First-principles data

[r2SCAN+rVV10] Rh(111) (clean surface), Al atom (in AlCl2; bonded to 2 Cl, and to 3 Rh of the surface) of reacted AlCl3 (split into AlCl2 (on Rh) and Cl (on Rh)), areal coverage of 1.01 per square nanometer (remark: other products may be lower): shortest Al–Cl bond length = 2.10 angstrom, longest Al-Cl bond distance = 2.23 angstrom, shortest Al–Rh_surf bond distance = 2.38 angstrom, longest Al–Rh(surf) bond length = 2.75 angstrom, height relative to the topmost heavy atom of the surface before adsorption = 2.0 angstrom
[HSE06 ΔSCF on r2SCAN+rVV10 geometries] gaseous dichlorodimethylsilane (SiMe2Cl2), C atom (bonded to 3 H and Si; one of 2 alike), isolated, in vacuum: vacuum-referenced C 1s core-level binding energy calibrated against one experimental peak = 290.55 eV, XPS chemical shift of C 1s vs. C bonded to 4 H in CH4(g) = -0.29 eV
[r2SCAN+rVV10] Hf0.5Zr0.5O2:(Al,Ta) in the polar Pca2₁ phase, on 3.12% and 3.12% of cation sites respectively, zero external stress, one Hf15Zr15AlTaO64 SQS supercell, one domain, index 1 for the long axis and 3 for the polar axis, pointing along P relative to fluorite (remark: not checked against measurements): piezo coefficient d33 = -2.3 pm/V, piezo coefficient d31 = -4.0 pm/V, piezo coefficient d32 = -2.3 pm/V, piezo coefficient d15 = -3.7 pm/V, piezo coefficient d24 = 7.8 pm/V, piezoelectric strain coefficient d33,f of a laterally clamped film, along c = -4.11 pm/V
[DD-PBE0 on r2SCAN+rVV10 geometries] anatase TiO2 supercell of 16 formula units with 1 Ba and 2 Ta substituting for Ti, relaxed to zero stress, lowest-energy configuration sampled, SG P1 (remark: not checked against measurements): calculated electronic band gap = 3.29 eV
[LAK ΔSCF on r2SCAN geometries] amorphous InGaZnO4 quenched at 270 K/ps, Ga atom (neighbours O at 1.83, 1.84 and 1.89 Å; H at 1.65 Å; nearest metal Ga at 3.06 Å; 1.65 Å from the defect) at an O vacancy holding two H (charge 0; as two H on metals; the missing O was bonded to 1 In, 1 Ga and 2 Zn; nearest metals Ga at 1.9 Å, Zn at 2.1 Å, Zn at 3.1 Å, In at 3.3 Å and In at 3.4 Å) (remark: not checked against measurements; a learned potential made the glass; includes a lasting rearrangement of the glass): Ga 2p core-level shift (CLS) from the mean Ga binding energy in the pristine film = -0.03 eV
[RPBE] isolated Ru atom on Mo(110) with a (2×1) O superstructure (1/2 ML, triply coordinated hollow sites) (remark: the same calculation in r2SCAN+rVV10 missed its lab check on metal adatoms; a lower site may have been missed; the adatom is metastable, as it's lower once it enters or rearranges the surface): E_b of the adatom relative to the free atom (negative = bound) = -4.153 eV
[DD-PBE0 on HSE06 geometries] diamond cubic Si, arsenic-zinc pair (As_Si–Zn_Si), charge +1, spin 1, about C3v symmetry, nucleus: Zn with 3 Si at 2.43 to 2.44 Å and 1 As at 2.44 Å, part of the defect and with the most spin (remark: the ground state is unsure; probably depends on the cell's size): ⁶⁷Zn electric quadrupole coupling e²qQ/h = -1.29 MHz, Voronoi spin population of the atom = 0.189 electrons
[r2SCAN on r2SCAN+rVV10 geometries] α-cristobalite SiO2(101) with 4.9 single silanols per nm², Cl atom (bonded to Ge; accepting an H bond from O; one of 2 alike) of intact adsorbed GeCl2, coverage 0.61 per nm²: ground-state QTAIM charge of Cl = -0.60 e, QTAIM charge of Cl in the presence of the core hole, including the hole's charge = 0.09 e, adsorbate's uptake of Bader electrons in response to core ionisation (overstates the charge transfer) = 0.10
[r2SCAN+rVV10] free-standing (112) slab of tetragonal (P42/nmc) HfO2 with 8 cation layers, hkl in the 3.6 × 3.6 × 5.2 Å cell setting, 1×2 surface supercell, pristine surfaces (remark: not checked against measurements): energy of the uncleaved crystal above the bulk monoclinic phase (space group P21/c) = 127.8 meV per cation
[optB88-vdW//rev-vdW-DF2] cyclo[C(CH2CH3)(SiH)CHCHCHCH] adsorbed on Ni/Si-terminated NiSi(010) (axes b < a < c) (remark: the same calculation in rev-vdW-DF2 missed its lab check): energy of formation from CH4(g), SiH4(g) and H2(g) = 4.85 eV
[PBEsol] fluorinated hexagonal La2O3(0001), with 15.0 F per nm², band of the skeletal bend at La bonded to five F and three O (mixed with the antisymmetric La-O stretch of O bonded to three La; the higher in wavenumber of 2 such; one mode per cell), 1.2 nm² cell (remark: not checked against measurements; one of several forms of this termination): IR intensity per cell with the field normal to the surface = 47 km/mol
[r2SCAN] interstitial hydrogen in amorphous indium gallium zinc oxide (In:Ga:Zn = 2:1:3), average of O sites with first-shell composition Ga1Zn2 (remark: a learned potential made the glass; not checked against measurements): ΔE vs the average O site for the +1 charge state = -0.08 eV
[PBE0-D3(BJ)/SMD//B3LYP-D4] cleavage of the Si–N bond of the silicon nitride cluster model Si(NH2)2F-NHSiH3 by NH3 in aqueous solution, explicit solvation by 3 further H2O, 1 mol dm⁻³ etchant, by an associative mechanism (remark: this method missed its lab check; probably overstates the barrier, as another protonated group would leave first; ωB97M-V's Si-N barriers are far below those from measured etch rates): activation free energy at 25 °C (largest rise from the reactants or any earlier minimum) = 91.6 kJ mol⁻¹, log10 of the Eyring rate constant per bond (s⁻¹) at 25 °C and 1 M etchant = -3.3
[rev-vdW-DF2//r2SCAN+rVV10] β-Si3N4(0001) with 6.0 NH2 and 6.0 NH per nm², etch step (*N)ZrF3 + HF(g) → *NH + ZrF4(g) (HF breaking the last Zr-N back bond; once the site has reacted with 2 HF; Zr in place of the reacting Si atom; the site also has a dative bond to *NH2), 1.50 nm² cell (remark: r2SCAN+rVV10 missed its lab check on barriers; a lower adsorbed state, with the proton already passed, may exist): reaction barrier measured from the adsorbed initial state = 0.97 eV
[ωB97M-V//ωB97X-D3(BJ)] gas-phase addition of HCHO to MoO2Br2 to form Mo(HCOO)(OH)Br2 (remark: not checked against measurements): relative enthalpy ΔH of the singlet TS in step 1 of 2 at 298 K (separated reactants as zero) = 74.3 kJ mol⁻¹
[ωB97M-V//ωB97X-D3(BJ)] gaseous GaMe(OCH2CF3), name: methyl(2,2,2-trifluoroethoxo)gallium (remark: not checked against measurements): adiabatic ionization energy = 6.49 eV
[r2SCAN ΔSCF on r2SCAN+rVV10 geometries] hydroxylated monoclinic ZrO2 (-111) facet with 4.5 μ-OH groups per nm², surface Zr atom (bonded to 6 O, and to Cl of the adsorbate; 1.6 Å below the adsorbate-free surface's top heavy atom) beside the adsorbed product of the step O-HfCl3* + H2O → O-HfCl2(OH)* + HCl (earlier: HfCl4 binds at O-H and loses Cl as HCl), areal coverage of 0.75 per square nanometer (remark: its lab check passed, but had no case like this; its calibration, in a metal, may not carry over; the product may have lower forms; less sure for a transition metal in a compound): BE(Zr 3d5/2) relative to E_vac of the surface prior to adsorption (single-line experimental calibration) = 185.94 eV
[PBEsol on rescaled r2SCAN geometries] AuAl2 (Fm-3m), oxygen interstitial (O_i), H2O and H2 partial pressures of 1 bar each, compound formation neglected (remark: not checked against measurements): log10 of the equilibrium concentration of dissolved O in atoms per host atom at 100 °C = -11.9, log10 of the equilibrium concentration of dissolved O in atoms per host atom at 400 °C = -7.0, log10 of the equilibrium concentration of dissolved O in atoms per host atom at 800 °C = -4.6
[rev-vdW-DF2] the reaction AlH2(Me-amd)* → AlH2* + Me-amd* on Al/Ir-terminated IrAl(110), Me-amd: N,N'-dimethylacetamidinate (remark: this method missed its lab check; a bond is so stretched that an adsorbate may be little more than its pieces; the barrier may be far too high, as the path may not begin at the reactant's lowest pose; DFT didn't follow the whole path): transition-state energy relative to the adsorbed reactant = 1.76 eV
[r2SCAN + T-matrix and Boltzmann transport] β-SiC, tin-on-silicon substitution (Sn_Si), charge q = 0, n_def = 1×10²⁰ cm⁻³ (remark: this method missed its lab check; may not be converged in the phonon mesh): thermal conductivity (lattice part, 200 K) = 276 W/(m K), thermal conductivity (lattice part, 400 K) = 170 W/(m K), thermal conductivity (lattice part, 600 K) = 123 W/(m K)
[HSE06] Sn on In's site with added H near the interface of amorphous HfO2 on amorphous In3GaZn2O8, 6.6 Å into the amorphous In3GaZn2O8 from interface 1 (remark: one site in one model): M_tot (spin) for charge state +2 = 0.00 μB
[ωB97M-V/SMD//B3LYP-D4] intermediate in the aqueous cleavage of the Si-Sn bond of SiH3-SnH3 (a cluster model of SiGeSn) by water, 3 further explicit waters, in pure water, direct path with no adduct; at this point: with the bond broken and a new group on the center: q_IAO(central Si) = 1.04 e, IAO atomic charge on the departing Sn atom = -0.06 e, Wiberg bond order (WBO) of the new silicon–oxygen bond = 0.72
[ωB97M-V//ωB97X-D3(BJ)] gaseous RhF2Cl⁻, doublet, anion of: chlorodifluororhodium (remark: a ground state's spin is unsure): electronic energy difference E(quartet) − E(doublet) = 0.14 eV
[r2SCAN] wurtzite AlN with Zn on 8.33% of the cation sites and Si on 8.33% of the cation sites, (0001) film at +2% biaxial strain, one quasi-random Al40Zn4Si4N48 cell, uniform polarization reversal through the layered hexagonal structure (remark: not checked against measurements): ferroelectric switching barrier = 321.8 meV per formula unit, energy of the switched state relative to the initial state, with the dopant sites unchanged = 0.8 meV per formula unit, P_s along c (ΔP/2) = 127.3 μC cm⁻²
[rev-vdW-DF2] surface reaction SiH2F2* → SiH2F* + F* on the Si-terminated MnP-type RhSi(011) surface (axes b < a < c) (remark: not checked against measurements): energy of reaction with all species adsorbed separately = -0.91 eV
[ωB97M-V//ωB97X-D3(BJ)] dissociation of CFCl⁻ into CCl⁻ and F in the gas phase (remark: not checked against measurements): dissociation energy at 0 K = 4.85 eV
[r2SCAN] interstitial oxygen in amorphous indium zinc oxide (In:Zn = 1:5), at a site where it rests at charge 0 as a peroxide ion, with O bonded to In at 2.16 Å, In at 2.21 Å, and O bonded to Zn at 1.97 Å, Zn at 2.00 Å (remark: a learned potential made the glass; not checked against measurements, and a related check on crystals missed; a single hole may be bound too weakly; one site in one model; a lower form of another sort isn't counted): (0/-1) acceptor level below the conduction band = 0.49 eV, (-1/-2) double acceptor level below the conduction band = 0.74 eV, (0/-1) acceptor level above the valence band = 0.37 eV, (-1/-2) double acceptor level above the valence band = 0.12 eV
[PBEsol] B1 MgO with 2 substitutional Be on the Mg sublattice per 16-formula-unit supercell, one quasi-random cell, (001) film at -2% biaxial strain, space group P1, pseudocubic axes a ≤ b, single domain at 0 K and fixed strain (remark: not checked against measurements; r2SCAN+rVV10 missed a lab check of how strain shifts anatase's soft mode; r2SCAN+rVV10 misses the rise in permittivity seen in real (Be,Mg)O films): field-induced polarization perpendicular to the film at 1 MV/cm, for the softer field polarity = 0.99 μC cm⁻², stored energy density at an out-of-plane field of 1 MV/cm in the softer direction = 0.50 J/cm³
[ωB97M-V//ωB97X-D3(BJ)] gaseous IrMeF, name: fluoro(methyl)iridium (remark: not checked against measurements; a ground state's spin is unsure): VIE = 9.09 eV, AIE (cation rearranges) = 8.71 eV, vertical electron affinity (VEA) = 1.52 eV, vertical detachment energy of the isomerized anion = 2.38 eV
[ωB97X-D3(BJ)] gaseous Ru(NMe2)⁻, triplet, anion of: (dimethylamido)ruthenium: zero point energy (ZPE) = 2.172 eV
[r2SCAN+rVV10//rev-vdW-DF2] cleavage reaction Si2H6(a) → 2 SiH3(a) at the Ru/Si-terminated RuSi(110) surface (structure type CsCl) (remark: the same calculation in rev-vdW-DF2 missed its lab check; an adsorbate has partly split; it probably has a faster way to split): transition-state energy relative to the adsorbed reactant = 1.08 eV
[r2SCAN on r2SCAN+rVV10 geometries] amorphous Si2N2O, one N2 molecule, at one cell's lowest site, centred 2.62 Å from the nearest atom of the undisturbed glass, closest contact N to O 2.55 Å (remark: not checked against measurements; a learned potential made the glass; for the intact gas, which may also react with the glass): E(host + dissolved gas) − E(host) − E(free gas) = 0.52 eV